First-principles data

Crystal; Space group; Functional; Density of states within about 0.2 eV of the Fermi level [states/eV per atom]
TaTiN2; #36; BEEF-vdW; 0.655